Computed values

Q: What does r2SCAN+rVV10 give for orthorhombic NaLiCdBr4 (space group Imma)?
A: The main component Vzz of the EFG tensor at Na is 0.21 ×10²¹ V/m², the Na quadrupolar asymmetry parameter ηQ is 0.91, the absolute value of eQV_zz/h at the sodium nucleus is 0.521 MHz, the highest Na NQR frequency is 0.294 MHz, the main component Vzz of the EFG tensor at Li is 0.022 ×10²¹ V/m² and the Li quadrupolar asymmetry parameter ηQ is 0.79.

Task: estimate the r2SCAN+U+rVV10 result for monoclinic InCrF6 (space group C2/m).
Answer: main component Vzz of the EFG tensor at In 9.35 ×10²¹ V/m², In quadrupolar asymmetry parameter ηQ 0.70, absolute value of eQV_zz/h at the indium nucleus 175 MHz, highest In NQR frequency 27.9 MHz, main component Vzz of the EFG tensor at Cr 1.26 ×10²¹ V/m² and Cr quadrupolar asymmetry parameter ηQ 0.18

Task: estimate the DFT-r2SCAN result for Ba3InCl3F6 (space group P63/m).
Answer: main component Vzz of the EFG tensor at Ba -2.69 ×10²¹ V/m², Ba quadrupolar asymmetry parameter ηQ 0.48, absolute value of eQV_zz/h at the barium nucleus 15.4 MHz, highest Ba NQR frequency 7.98 MHz, main component Vzz of the EFG tensor at In -8.76 ×10²¹ V/m² and In quadrupolar asymmetry parameter ηQ 0.00

Q: What does r2SCAN+rVV10 give for trigonal BSeF (space group P3m1)?
A: The main component Vzz of the EFG tensor at F is 15.0 ×10²¹ V/m² and the F quadrupolar asymmetry parameter ηQ is 0.00.

Task: estimate the DFT-r2SCAN result for La2CuGeN (space group P21/m).
Answer: main component Vzz of the EFG tensor at Cu 10.7 ×10²¹ V/m², Cu quadrupolar asymmetry parameter ηQ 0.51, absolute value of eQV_zz/h at the copper nucleus 56.9 MHz, highest Cu NQR frequency 29.6 MHz, main component Vzz of the EFG tensor at Ge -4.72 ×10²¹ V/m² and Ge quadrupolar asymmetry parameter ηQ 0.84

Q: What does DFT-r2SCAN give for Ru2TiIn (space group P4/mmm)?
A: The main component Vzz of the EFG tensor at Ru is -2.34 ×10²¹ V/m², the Ru quadrupolar asymmetry parameter ηQ is 0.00, the absolute value of eQV_zz/h at the ruthenium nucleus is 26.0 MHz, the highest Ru NQR frequency is 7.80 MHz, the main component Vzz of the EFG tensor at Ti is 1.84 ×10²¹ V/m² and the Ti quadrupolar asymmetry parameter ηQ is 0.00.

Q: What does DFT-r2SCAN give for orthorhombic La6CuIn5 (space group Cmmm)?
A: The main component Vzz of the EFG tensor at Cu is 0.28 ×10²¹ V/m², the Cu quadrupolar asymmetry parameter ηQ is 0.29, the absolute value of eQV_zz/h at the copper nucleus is 1.47 MHz and the highest Cu NQR frequency is 0.745 MHz.

Task: estimate the DFT-r2SCAN result for monoclinic Mg6Pt5Ag (space group P2/m).
Answer: main component Vzz of the EFG tensor at Ag 7.95 ×10²¹ V/m² and Ag quadrupolar asymmetry parameter ηQ 0.48

Q: What does DFT-r2SCAN give for tetragonal PdIn6 (space group P4/mmm)?
A: The main component Vzz of the EFG tensor at Pd is -0.94 ×10²¹ V/m², the Pd quadrupolar asymmetry parameter ηQ is 0.00, the absolute value of eQV_zz/h at the palladium nucleus is 14.9 MHz and the highest Pd NQR frequency is 4.48 MHz.

Task: estimate the DFT-r2SCAN result for triclinic ScAu8Ga2 (space group P-1).
Answer: main component Vzz of the EFG tensor at Sc -1.21 ×10²¹ V/m², Sc quadrupolar asymmetry parameter ηQ 0.97, absolute value of eQV_zz/h at the scandium nucleus 6.41 MHz, highest Sc NQR frequency 1.23 MHz, main component Vzz of the EFG tensor at Ga 4.48 ×10²¹ V/m² and Ga quadrupolar asymmetry parameter ηQ 0.48

Q: What does DFT-r2SCAN give for thenardite (Na2SO4) (space group Fddd)?
A: The main component Vzz of the EFG tensor at Na is -1.18 ×10²¹ V/m², the Na quadrupolar asymmetry parameter ηQ is 0.58, the absolute value of eQV_zz/h at the sodium nucleus is 2.97 MHz, the highest Na NQR frequency is 1.57 MHz, the main component Vzz of the EFG tensor at S is 0.34 ×10²¹ V/m² and the S quadrupolar asymmetry parameter ηQ is 0.36.

Q: What does DFT-r2SCAN give for tetragonal Ti2NbGe2 (space group P4/mbm)?
A: The main component Vzz of the EFG tensor at Ti is -1.83 ×10²¹ V/m², the Ti quadrupolar asymmetry parameter ηQ is 0.25, the absolute value of eQV_zz/h at the titanium nucleus is 10.9 MHz, the highest Ti NQR frequency is 2.33 MHz, the main component Vzz of the EFG tensor at Nb is -1.33 ×10²¹ V/m² and the Nb quadrupolar asymmetry parameter ηQ is 0.00.

Task: estimate the r2SCAN+rVV10 result for monoclinic K2Ag2ThS4 (space group C2/m).
Answer: main component Vzz of the EFG tensor at Th 18.1 ×10²¹ V/m², Th quadrupolar asymmetry parameter ηQ 0.11, absolute value of eQV_zz/h at the thorium nucleus 1359 MHz and highest Th NQR frequency 407 MHz

Task: estimate the DFT-r2SCAN result for hexagonal YIn2 (space group P6/mmm).
Answer: main component Vzz of the EFG tensor at Y -5.22 ×10²¹ V/m², Y quadrupolar asymmetry parameter ηQ 0.00, main component Vzz of the EFG tensor at In 4.10 ×10²¹ V/m², In quadrupolar asymmetry parameter ηQ 0.00, absolute value of eQV_zz/h at the indium nucleus 76.5 MHz and highest In NQR frequency 12.7 MHz

Task: estimate the DFT-r2SCAN result for tetragonal Sc5Rh4Ag (space group P4/mmm).
Answer: main component Vzz of the EFG tensor at Ag 2.21 ×10²¹ V/m² and Ag quadrupolar asymmetry parameter ηQ 0.00

Task: estimate the DFT-r2SCAN result for MgIr5 (space group R32).
Answer: main component Vzz of the EFG tensor at Mg -0.41 ×10²¹ V/m², Mg quadrupolar asymmetry parameter ηQ 0.00, absolute value of eQV_zz/h at the magnesium nucleus 1.97 MHz and highest Mg NQR frequency 0.591 MHz

Task: estimate the DFT-r2SCAN result for hexagonal La3In3AlGe2 (space group P-62m).
Answer: main component Vzz of the EFG tensor at Ge -12.5 ×10²¹ V/m², Ge quadrupolar asymmetry parameter ηQ 0.00, absolute value of eQV_zz/h at the germanium nucleus 59.2 MHz and highest Ge NQR frequency 9.87 MHz

Task: estimate the DFT-r2SCAN result for tetragonal La2BiO2 (space group I4/mmm).
Answer: main component Vzz of the EFG tensor at La 5.15 ×10²¹ V/m², La quadrupolar asymmetry parameter ηQ 0.00, absolute value of eQV_zz/h at the lanthanum nucleus 25.7 MHz, highest La NQR frequency 5.50 MHz, main component Vzz of the EFG tensor at Bi -78.8 ×10²¹ V/m² and Bi quadrupolar asymmetry parameter ηQ 0.00

Q: What does r2SCAN+rVV10 give for cubic FrCaBr3 (space group Pm-3m)?
A: The main component Vzz of the EFG tensor at Fr is 0.00 ×10²¹ V/m², the main component Vzz of the EFG tensor at Ca is 0.00 ×10²¹ V/m², the main component Vzz of the EFG tensor at Br is 7.99 ×10²¹ V/m², the Br quadrupolar asymmetry parameter ηQ is 0.00, the absolute value of eQV_zz/h at the bromine nucleus is 59.7 MHz and the highest Br NQR frequency is 29.8 MHz.

Task: estimate the r2SCAN+U result for rhombohedral NiFe(BO3)2 (space group R-3).
Answer: main component Vzz of the EFG tensor at B 2.78 ×10²¹ V/m², B quadrupolar asymmetry parameter ηQ 0.00, absolute value of eQV_zz/h at the boron nucleus 2.73 MHz, highest B NQR frequency 1.36 MHz, main component Vzz of the EFG tensor at O -7.89 ×10²¹ V/m² and O quadrupolar asymmetry parameter ηQ 0.12

Task: estimate the r2SCAN+U+rVV10 result for monoclinic FeGeF4 (space group C2/c).
Answer: main component Vzz of the EFG tensor at Fe 15.0 ×10²¹ V/m², Fe quadrupolar asymmetry parameter ηQ 0.17, main component Vzz of the EFG tensor at Ge -10.9 ×10²¹ V/m², Ge quadrupolar asymmetry parameter ηQ 0.52, absolute value of eQV_zz/h at the germanium nucleus 51.4 MHz and highest Ge NQR frequency 8.38 MHz

Task: estimate the DFT-r2SCAN result for tetragonal Ir3Ga (space group I4/mmm).
Answer: main component Vzz of the EFG tensor at Ga -0.49 ×10²¹ V/m², Ga quadrupolar asymmetry parameter ηQ 0.00, absolute value of eQV_zz/h at the gallium nucleus 2.04 MHz and highest Ga NQR frequency 1.02 MHz

Task: estimate the DFT-r2SCAN result for tetragonal MgNb3Ru4 (space group I4/mmm).
Answer: main component Vzz of the EFG tensor at Mg 0.01 ×10²¹ V/m², main component Vzz of the EFG tensor at Ru 0.63 ×10²¹ V/m², Ru quadrupolar asymmetry parameter ηQ 0.42, absolute value of eQV_zz/h at the ruthenium nucleus 6.97 MHz and highest Ru NQR frequency 2.02 MHz

Task: estimate the DFT-r2SCAN result for ZnAl2O4 spinel (space group Fd-3m).
Answer: main component Vzz of the EFG tensor at Zn 0.00 ×10²¹ V/m², main component Vzz of the EFG tensor at Al -0.88 ×10²¹ V/m², Al quadrupolar asymmetry parameter ηQ 0.00, absolute value of eQV_zz/h at the aluminum nucleus 3.12 MHz, highest Al NQR frequency 0.936 MHz and main component Vzz of the EFG tensor at O 1.57 ×10²¹ V/m²